Q: What does r2SCAN-D4//ωB97X-D3(BJ) give for the gas-phase abstraction Ru(cymene)(tmm) + OH → Ru(cyclo[C(CH(CH2)(CH3))CHCHC(CH3)CHCH])(tmm) + H2O (cymene: p-cymene, tmm: trimethylenemethane) (remark: the same calculation in ωB97M-V missed its lab check on activation energies)?
A: The activation enthalpy at 298 K relative to the separated reactants on the doublet surface is -29.5 kJ/mol.

Q: What does PBE0-D3(BJ)//ωB97X-D3(BJ) give for the bimolecular gas-phase exchange MoF6 + Si2H6 → MoHF5 + SiH3SiH2F (remark: not checked against measurements)?
A: The singlet TS enthalpy relative to isolated reactants (T = 298 K) is 87.1 kJ/mol.

Q: What does CCSD(T)//ωB97X-D3(BJ) give for the gas-phase oxidative addition of H2 to CuCl to form CuH2Cl (remark: the same calculation in ωB97M-V missed its lab check on activation energies; a large T1 diagnostic; its basis overbinds saddles with such heavy atoms, so the barrier is probably too low)?
A: The activation enthalpy at 298 K relative to the separated reactants on the triplet surface is 328.9 kJ/mol.

Task: estimate the ωB97M(2)//PBE0-D3(BJ) result for the gas-phase reaction SiH3(NSi2H6) → SiH2 + disilazane (NSi2H6: disilylamido) (remark: not checked against measurements).
Answer: enthalpy of activation at 298 K (one step) 300.1 kJ/mol